{"formula": "hexagonal perovskite Ba5Nb4O15", "case": "Cd on the Nb site (Cd(Nb)) (3-fold site), 1 out of 4", "xc": "r2SCAN", "lattice constant a [Å]": 5.816, "lattice parameter c [Å]": 12.04, "average bond length at the dopant site (3 nearest neighbors) [Å]": 2.257, "change in cell volume per atom [%]": 2.072}
{"formula": "Fe3Co4Pt3Ni2", "sg": "Pm", "xc": "r2SCAN", "lattice constant a [Å]": 6.451, "b-axis length [Å]": 2.794, "lattice parameter c [Å]": 8.400}
{"formula": "stannite CZGeS", "sg": "I-42m", "case": "B on the Ge site (B(Ge)), 1 out of 4", "xc": "r2SCAN", "lattice constant a [Å]": 5.209, "lattice parameter c [Å]": 10.56, "average bond length at the dopant site (4 nearest neighbors) [Å]": 1.969, "change in cell volume per atom [%]": -3.296}
{"formula": "ZrPS", "sg": "P4/nmm", "case": "(100) face, 5.3 Å thick film", "xc": "r2SCAN+SOC", "work function [eV]": 4.04}
{"formula": "In4AlAs4Sb", "sg": "I-4m2", "case": "Ga substituting for Al, 1 in 5", "xc": "r2SCAN", "lattice constant a [Å]": 4.315, "lattice parameter c [Å]": 30.59, "average bond length at the dopant site (4 nearest neighbors) [Å]": 2.521, "change in cell volume per atom [%]": 0.044}
{"formula": "Rb2LiAs", "sg": "Cmcm", "case": "(010) face, 16.4 Å thick film", "xc": "PBEsol", "conduction band minimum below the vacuum level [eV]": 2.47}
{"formula": "Co3Al3Si", "sg": "R-3m", "case": "As substituting for Si, 1 in 4", "xc": "PBEsol", "remark": "doubtful", "total magnetic moment per cell [μB]": 2.842}
{"formula": "Ca3ZnAl3Ge2", "sg": "P-62m", "case": "neutral Ca vacancy (V(Ca)), supercell size: 27 atoms, reference: pure elements", "xc": "WC", "remark": "doubtful: it includes the strain energy of another functional's geometry", "E_f [eV]": 2.73}
{"formula": "MgTeMoO6", "sg": "P21212", "case": "sheet, number of layers: 2", "xc": "rVV10", "cleaving energy [J m⁻²]": 0.55}
{"formula": "Sr2MgGa7", "sg": "P-4m2", "xc": "PBEsol", "remark": "doubtful: it relaxed to a cell whose proportions differ from the given one's by over 8%", "electronic density of states near the Fermi level (within about 0.4 eV) [states/eV per atom]": 0.268}
{"formula": "Ca3PClI2", "sg": "P4/mmm", "xc": "r2SCAN", "incompressibility [GPa]": 37}
{"formula": "Ti3Te", "sg": "Pm-3n", "case": "neutral interstitial B (B(i)), Ti-rich environment, 32 atoms per supercell", "xc": "vdW-DF3-opt2", "remark": "doubtful: it includes the strain energy of another functional's geometry", "E_f [eV]": 1.65}
{"formula": "Zr6CO2", "sg": "P-31m", "xc": "r2SCAN", "lattice constant a [Å]": 5.683, "lattice parameter c [Å]": 5.230, "ρ [g cm⁻³]": 6.712, "nearest-neighbor distance averaged over all atoms [Å]": 2.291, "average distance from Zr to its 3 nearest neighbors [Å]": 2.302}
{"formula": "SrMg2AuGa", "sg": "I4mm", "xc": "OFR2", "electronic density of states near the Fermi level (within about 0.4 eV) [states/eV per atom]": 0.583}
{"formula": "TiMoCN", "sg": "P-3m1", "case": "Zr substituting for Ti (next to 6 N), 1 in 8", "xc": "HSE06", "ΔE_sub [eV]": 0.59}
{"formula": "CdH2F4", "sg": "Fddd", "xc": "HSE06", "E_onset (α = 10 μm⁻¹) [eV]": 8.047, "589 nm reflectivity [%]": 2.599, "real refractive index (589 nm)": 1.384, "optical extinction coefficient at a wavelength of 589 nm": 0.000, "real refractive index (193 nm)": 1.477, "optical extinction coefficient at a wavelength of 193 nm": 0.000}
{"formula": "Ge4SSeTe2", "sg": "R3m", "case": "neutral Te vacancy (V(Te)) (site 1 of 2), supercell size: 32 atoms, reference: pure elements", "xc": "HSE06", "remark": "doubtful: it includes the strain energy of another functional's geometry", "E_f [eV]": 1.76}
{"formula": "Ni2PtF8", "sg": "C2/m", "xc": "LDA+U", "remark": "not the ground state", "net magnetic moment μ [μB/atom]": 0.36}
{"formula": "Zr4InC2S", "sg": "P-6m2", "case": "neutral C vacancy (V(C)), supercell size: 32 atoms", "xc": "PBEsol", "electronic density of states near the Fermi level (within about 0.4 eV) [states/eV per atom]": 0.378}
{"formula": "RbK2Bi", "sg": "P-6m2", "case": "(11-20) face, 9.3 Å thick film", "xc": "WC", "remark": "doubtful", "work function [eV]": 1.81}
{"formula": "AgCu2AuSn2", "sg": "Cmcm", "case": "(010) surface, 18.9 Å film", "xc": "r2SCAN", "surface energy per unit area [J m⁻²]": 0.64}
{"formula": "phi-AgIn2", "sg": "I4/mcm", "case": "As substituting for In, 1 in 16", "xc": "r2SCAN+rVV10", "ΔE_sub [eV]": 0.31}
{"formula": "K2CuVS4", "sg": "Fddd", "case": "(100) face, 5.3 Å thick film", "xc": "PBEsol", "computed electronic band gap [eV]": 0.26}
{"formula": "BaAuGe", "sg": "P-6m2", "case": "(11-20) face, 8.9 Å thick film", "xc": "r2SCAN+SOC", "remark": "doubtful: it includes the strain energy of another functional's geometry", "surface energy per unit area [J m⁻²]": 0.76}
{"formula": "Nb4Mo3Ru2", "sg": "P-3m1", "case": "(10-10) face, 7.7 Å thick film", "xc": "MS-PBEl", "work function [eV]": 3.81}
{"formula": "Mg4Pt2InAl", "sg": "P-6m2", "case": "Cd on the In site (Cd(In)), 1 out of 4", "xc": "PET-MAD-S 1.6 (machine-learned potential)", "ΔE_sub [eV]": 0.48}
{"formula": "Ca3Cu2O4Br2", "sg": "I4/mmm", "case": "sheet, number of layers: 2", "xc": "HSE12s", "electronic density of states near the Fermi level (within about 0.2 eV) [states/eV per atom]": 0.110}
{"formula": "UNi5", "sg": "F-43m", "case": "Fe on the Ni site (Fe(Ni)) (16-fold site), 1 out of 20", "xc": "PBEsol", "remark": "doubtful: the moment doesn't fit the electron count, so bands are partly filled on this k-mesh", "total magnetic moment per cell [μB]": 2.143, "maximum local spin moment [μB]": 2.456}
{"formula": "Zr2Sn", "case": "(100) film, roughly 8 Å in thickness, outermost Sn sites occupied by Ge", "xc": "PBEsol", "work function [eV]": 3.30}
{"formula": "Cu2CdSnSeTe3", "sg": "Cm", "xc": "PBEsol", "E_f [eV/atom]": -0.20}
{"formula": "InAl3P4", "sg": "P-4m2", "case": "Pb substituting for In, 1 in 4", "xc": "optB88-vdW", "remark": "doubtful: it includes the strain energy of another functional's geometry", "ΔE_sub [eV]": 1.61}
{"formula": "neptunium dodecaboride (NpB12)", "sg": "Fm-3m", "case": "C on the B site (C(B)), 8.33% C doping", "xc": "rMS-RPBEl", "electronic density of states near the Fermi level (within about 0.4 eV) [states/eV per atom]": 0.374, "spin polarization ratio near the Fermi energy [%]": 38.71, "total magnetic moment per cell [μB]": 2.479, "maximum local spin moment [μB]": 2.431}